Formula	Space group	System	Method	Remark	Result
Ca3Hg2	P4/mbm	r2SCAN structure	r²SCAN	-	ballistic-limit conductance per cross-sectional area, current crossing the (001) plane 0.454 ×10¹⁵ S/m²; ballistic-limit conductance per cross-sectional area, current crossing the (100) plane 0.417 ×10¹⁵ S/m²; ballistic-limit conductance per cross-sectional area, current crossing the (110) plane 0.433 ×10¹⁵ S/m²; ballistic-limit conductance per cross-sectional area, current crossing the (101) plane 0.478 ×10¹⁵ S/m²; ballistic-limit conductance per cross-sectional area, current crossing the (111) plane 0.487 ×10¹⁵ S/m²
LaRh2Ge2	I4/mmm	r2SCAN-optimized geometry	HSE06	-	ballistic-limit conductance per cross-sectional area, current crossing the (001) plane 0.559 ×10¹⁵ S/m²; ballistic-limit conductance per cross-sectional area, current crossing the (100) plane 0.307 ×10¹⁵ S/m²; ballistic-limit conductance per cross-sectional area, current crossing the (110) plane 0.296 ×10¹⁵ S/m²; ballistic-limit conductance per cross-sectional area, current crossing the (101) plane 0.361 ×10¹⁵ S/m²; ballistic-limit conductance per cross-sectional area, current crossing the (111) plane 0.332 ×10¹⁵ S/m²
LaNi9Si2	I41/amd	r2SCAN-optimized geometry	r2SCAN + SOC	-	ballistic-limit conductance per cross-sectional area, current crossing the (001) plane 0.510 ×10¹⁵ S/m²; ballistic-limit conductance per cross-sectional area, current crossing the (100) plane 0.284 ×10¹⁵ S/m²; ballistic-limit conductance per cross-sectional area, current crossing the (110) plane 0.304 ×10¹⁵ S/m²; ballistic-limit conductance per cross-sectional area, current crossing the (101) plane 0.462 ×10¹⁵ S/m²; ballistic-limit conductance per cross-sectional area, current crossing the (111) plane 0.437 ×10¹⁵ S/m²
Ba2Bi3	Immm	r2SCAN-relaxed structure, a < b < c	r²SCAN	without dispersion, so weakly bound layers or chains may lie too far apart	ballistic-limit conductance per cross-sectional area, current crossing the (001) plane 0.0642 ×10¹⁵ S/m²; ballistic-limit conductance per cross-sectional area, current crossing the (100) plane 0.213 ×10¹⁵ S/m²; ballistic-limit conductance per cross-sectional area, current crossing the (010) plane 0.442 ×10¹⁵ S/m²; ballistic-limit conductance per cross-sectional area, current crossing the (110) plane 0.307 ×10¹⁵ S/m²; ballistic-limit conductance per cross-sectional area, current crossing the (101) plane 0.198 ×10¹⁵ S/m²; ballistic-limit conductance per cross-sectional area, current crossing the (011) plane 0.356 ×10¹⁵ S/m²
SrNi4Sn2	I4/mcm	r2SCAN-optimized geometry	PBEsol	-	ballistic-limit conductance per cross-sectional area, current crossing the (001) plane 0.589 ×10¹⁵ S/m²; ballistic-limit conductance per cross-sectional area, current crossing the (100) plane 0.417 ×10¹⁵ S/m²; ballistic-limit conductance per cross-sectional area, current crossing the (110) plane 0.412 ×10¹⁵ S/m²; ballistic-limit conductance per cross-sectional area, current crossing the (101) plane 0.555 ×10¹⁵ S/m²; ballistic-limit conductance per cross-sectional area, current crossing the (111) plane 0.513 ×10¹⁵ S/m²
CaPtSn	Pnma	crystal structure from r2SCAN, cell edges b, a, c in order of increasing length	r2SCAN + SOC	-	ballistic-limit conductance per cross-sectional area, current crossing the (001) plane 0.336 ×10¹⁵ S/m²; ballistic-limit conductance per cross-sectional area, current crossing the (100) plane 0.255 ×10¹⁵ S/m²; ballistic-limit conductance per cross-sectional area, current crossing the (010) plane 0.412 ×10¹⁵ S/m²; ballistic-limit conductance per cross-sectional area, current crossing the (110) plane 0.378 ×10¹⁵ S/m²; ballistic-limit conductance per cross-sectional area, current crossing the (101) plane 0.319 ×10¹⁵ S/m²; ballistic-limit conductance per cross-sectional area, current crossing the (011) plane 0.412 ×10¹⁵ S/m²
Ca2MgPd2	Immm	r2SCAN structure, axes a < b < c	PBEsol	-	ballistic-limit conductance per cross-sectional area, current crossing the (001) plane 0.419 ×10¹⁵ S/m²; ballistic-limit conductance per cross-sectional area, current crossing the (100) plane 0.527 ×10¹⁵ S/m²; ballistic-limit conductance per cross-sectional area, current crossing the (010) plane 0.519 ×10¹⁵ S/m²; ballistic-limit conductance per cross-sectional area, current crossing the (110) plane 0.542 ×10¹⁵ S/m²; ballistic-limit conductance per cross-sectional area, current crossing the (101) plane 0.538 ×10¹⁵ S/m²; ballistic-limit conductance per cross-sectional area, current crossing the (011) plane 0.514 ×10¹⁵ S/m²
LaRhSi3	I4mm	r2SCAN-optimized geometry	LAK	-	ballistic-limit conductance per cross-sectional area, current crossing the (001) plane 0.397 ×10¹⁵ S/m²; ballistic-limit conductance per cross-sectional area, current crossing the (100) plane 0.432 ×10¹⁵ S/m²; ballistic-limit conductance per cross-sectional area, current crossing the (110) plane 0.448 ×10¹⁵ S/m²; ballistic-limit conductance per cross-sectional area, current crossing the (101) plane 0.444 ×10¹⁵ S/m²; ballistic-limit conductance per cross-sectional area, current crossing the (111) plane 0.448 ×10¹⁵ S/m²